Computed values

harmonic transition-state theory on rev-vdW-DF2 run on the reaction H2O* → OH* + H* on Mo(110) precovered with 6.2 Br per nm², 1.12 nm² cell (remark: this method missed its lab check on clean surfaces' barriers; any barrier to entering the layer is left out) finished: log10 of the reactive sticking coefficient at 300 °C, neglecting site blocking by the layer = -1.3
harmonic transition-state theory on optB88-vdW//rev-vdW-DF2 run on reaction RuCp2* → Ru(Cp)* + (Cp)* on Ru(0001) precovered with 10.1 O per nm², 1.59 nm² cell (remark: the same calculation in rev-vdW-DF2 missed its lab check on clean surfaces' barriers; DFT didn't follow the whole path; may be too fast, as any rise to the separated fragments isn't counted) finished: log10 of the reactive sticking coefficient at 300 °C, neglecting site blocking by the layer = -10.0